First-principles data

Formula & Case & Functional & Remark & Result \\
\hline
dried a-SiO2 with strained, exposed Si atoms and 1.4 free OH groups per nm² & surface Si atom (bonded to 4 O, and to N of the adsorbate; 1.0 Å below the adsorbate-free surface's top heavy atom) beside intact adsorbed HfCp(NMe2)3, coverage 0.69 per nm² & r2SCAN ΔSCF on r2SCAN+rVV10 geometries & its lab check passed, but had no case like this; one small patch, and a learned potential made the glass; the surface is metastable, as it has a lower form; partly dissociated, with a bond stretched by over 18% & core-level Si 2p3/2 binding energy (from the vacuum level of the adsorbate-free surface, calibrated to one measured line) 108.40 eV; core-level Si 2p3/2 binding-energy shift (relative to the substrate's own line) -0.41 eV; initial-state part of the Si 2p3/2 shift (relative to the substrate's own line) 0.09 eV; final-state (screening) part of the Si 2p3/2 shift (relative to the substrate's own line) -0.50 eV \\
amorphous Si3N4 with 4.3 NH2 and 4.3 NH per nm² & surface Si atom (bonded to 4 N; 3.6 Å below the adsorbate-free surface's top heavy atom) beside intact adsorbed RuO4, coverage 0.86 per nm² & r2SCAN ΔSCF on r2SCAN+rVV10 geometries & its lab check passed, but had no case like this; one small patch, and a learned potential made the glass; the surface is metastable, as it has a lower form; a bond of the surface opens & core-level Si 2p3/2 binding energy (from the vacuum level of the adsorbate-free surface, calibrated to one measured line) 105.39 eV; core-level Si 2p3/2 binding-energy shift (relative to the substrate's own line) 0.15 eV; initial-state part of the Si 2p3/2 shift (relative to the substrate's own line) 0.24 eV; final-state (screening) part of the Si 2p3/2 shift (relative to the substrate's own line) -0.09 eV \\
Si(100)-(2×1), with one Cl on each dimer atom & surface Si atom (bonded to Cl and 2 Si, and to Cl of the adsorbate; 2.0 Å below the adsorbate-free surface's top heavy atom) beside reacted Cl2 (split into 2 × Cl (on Si)), coverage 0.85 per nm² & PBEsol ΔSCF on r2SCAN+rVV10 geometries & other products may be lower & core-level Si 2p3/2 binding energy (from the vacuum level of the adsorbate-free surface, calibrated to one measured line) 106.54 eV; core-level Si 2p3/2 binding-energy shift (relative to the substrate's own line) 1.54 eV \\
bare (110) face of NiAl & Si atom (bonded to 2 F, and to 2 Ni of the surface) of intact adsorbed SiF2, coverage 1.08 per nm² & PBEsol ΔSCF on r2SCAN+rVV10 geometries & its lab check passed, but had no case like this & core-level Si 2p3/2 binding energy (from the Fermi level, calibrated to one measured line) 100.94 eV \\
bare NiSi(010), in the setting Pnma, whose b is the shortest axis & surface Si atom (bonded to 4 Ni and Si, and to P of the adsorbate; 0.1 Å above the adsorbate-free surface's top heavy atom; one of 2 alike) beside reacted PCl3 (split into Cl2P (on Ni and Si) and Cl (on Si)), coverage 0.89 per nm² & r2SCAN ΔSCF on r2SCAN+rVV10 geometries & its lab check passed, but had no case like this; the thin slab distorts; the surface is metastable, as it has a lower form; other products may be lower & core-level Si 2p3/2 binding energy (from the Fermi level, calibrated to one measured line) 99.48 eV; core-level Si 2p3/2 binding-energy shift (relative to the substrate's own line) -0.09 eV; initial-state part of the Si 2p3/2 shift (relative to the substrate's own line) -0.11 eV; final-state (screening) part of the Si 2p3/2 shift (relative to the substrate's own line) 0.02 eV \\
clean CoSi2(111) surface with Si–Co–Si trilayer termination & surface Si atom (bonded to 3 Co and 3 Si, and to Cl of the adsorbate; level with the adsorbate-free surface's top heavy atom) beside reacted Si2Cl6 (split into Cl5Si2 (on Co) and Cl (on Co and Si)), coverage 0.91 per nm² & PBEsol ΔSCF on r2SCAN+rVV10 geometries & its lab check passed, but had no case like this; other products may be lower & core-level Si 2p3/2 binding energy (from the Fermi level, calibrated to one measured line) 99.77 eV; core-level Si 2p3/2 binding-energy shift (relative to the substrate's own line) 0.19 eV \\
hydroxylated monoclinic HfO2(-111), with 2.3 terminal OH and 2.3 bridging OH per nm² & Si atom (in SiH3; bonded to 3 H, and to 2 O of the surface) of reacted SiH3Cl (split into SiH3 (on Hf and O) and Cl (on Hf)), coverage 0.76 per nm² & r2SCAN ΔSCF on r2SCAN+rVV10 geometries & its lab check passed, but had no case like this; other products may be lower & core-level Si 2p3/2 binding energy (from the vacuum level of the adsorbate-free surface, calibrated to one measured line) 106.64 eV \\
clean Ir(111) & Si atom (in SiH; bonded to H, and to 3 Ir of the surface) of the adsorbed product of the step SiH2Cl* → SiH2* + Cl* (earlier: SiH2Cl2 dissociates at its bond to Cl), coverage 0.98 per nm² & PBEsol ΔSCF on r2SCAN+rVV10 geometries & its lab check passed, but had no case like this; one H had left the Si atom beforehand, which the equation doesn't show; the product may have lower forms & core-level Si 2p3/2 binding energy (from the Fermi level, calibrated to one measured line) 99.63 eV \\